First-principles data

P on O's site in MgO [Fm-3m] (charge -1) was studied in PBEsol, where its d(P–Mg) for the 6 closest Mg atoms equals 2.25 angstrom and its stretching force constant between phosphorus and each of its 6 nearest magnesium atoms equals 10.4 eV/Å².